{"formula": "Sn2Ge5Pb", "sg": "R3m, rhombohedral", "xc": "DFT-PBEsol", "minimum optical phonon frequency ω_min at the Γ point (imaginary modes negative) [cm-1]": 26.46}
{"formula": "HfO2", "sg": "P42/nmc, tetragonal", "case": "-2.4% biaxial strain in the (100) plane", "xc": "DFT-PBEsol", "remark": "doubtful: two programs disagree under PBEsol", "minimum optical phonon frequency ω_min at the Γ point (imaginary modes negative) [cm-1]": 40.03}